Calculated properties

At the r²SCAN level, chalcopyrite CdGeP2 (+1.5% [100] uniaxial strain) shows a computed smallest direct gap of 1.188 eV. As measured, CdGeP2 (chalcopyrite, I-42d) has a band gap of 1.72 eV (300 K, direct, undoped). At the PET-OMAD-S (machine-learned potential) level, AlGaInP3 in P3m1, #156 (-2.25% [1-100] uniaxial strain) (remark: without LO-TO splitting) shows a top optical phonon of 429 cm-1. According to SevenNet-0 (machine-learned potential), Ge5Si in Imm2, #44 ((001)-plane biaxial strain: +0.5%) (remark: without LO-TO splitting) has a top optical phonon of 305 cm-1. At the GGA-PBEsol level, Nb3TaSi3Ge in Pm, #6 (-1.2% [001] uniaxial strain) shows a computed band gap of 0.00 eV. According to LDA, CuAu-ordered Ga2PAs has a bulk modulus of 81 GPa. According to GGA-PBE, Al2ZnSe4 in I-42m, #121 (remark: doubtful) has a hole mass (harmonic mean over directions) of 0.415 m_e. At the PET-MAD-S 1.6 (machine-learned potential) level, Ba3Si6N2O12 in P-3, #147 (-2% [1-100] uniaxial strain) shows a volume of 13.7 Å³/atom. At the HSE level, bronze-phase TiO2 (+3.6% [001] uniaxial strain) shows a computed band gap of 4.14 eV. Measurements on TiO2 (TiO2 (B), C2/m) find a band gap of 3.0 eV (n-type). At the GGA-PBEsol level, CoRu in R-3m, #166 ([11-20], [1-100] shear strain component = +1.8%) (remark: not the ground state) shows a density of states within about 0.2 eV of the Fermi level of 1.379 states/eV per atom, a mean Fermi velocity of 4.050 10⁵ m/s, a spin polarisation near the Fermi level of -7.88 %, a largest spin moment on one atom of 0.916 μB, an energy relative to the unstrained cell of 2.182 meV/atom and a shear stress of 3.195 GPa. At the revTPSS level, a 2D form of Bi2PbTe4 shows an ionization energy of 5.48 eV. At the PW91 level, CO2 in P42/mnm, #136 shows an energy of formation of 0.07 eV/atom. According to r²SCAN, Ni3Mn2O8 in C2/m, #12 has a largest spin moment on one atom of 3.040 μB. According to GGA-PBEsol, CoPt3Ge2Si2 in Pm has a volume of 14.6 Å³/atom. At the PET-OMAD-S (machine-learned potential) level, AlB2-type YB2 in P6/mmm, #191 shows a shear modulus (Hill average) of 139.6 GPa, a Young's modulus (Hill average) of 321.5 GPa, an elastic constant C11 of 329.1 GPa, an elastic constant C12 of 50.48 GPa, an elastic constant C13 of 78.29 GPa and an elastic constant C33 of 312.6 GPa. According to GGA-PBEsol, SnCdNa2Se4 in C2/m, #12 (remark: doubtful: the gap is so narrow that the bands may be crossed or inverted) has a computed band gap of 0.07 eV. According to r²SCAN, Nb2TiHfSi4 in Pm, #6 ((100)-plane biaxial strain: -1.5%) has a longest distance from Nb to its first shell of neighbours of 2.804 Å and a strain normal to the (100) plane of 0.928 %.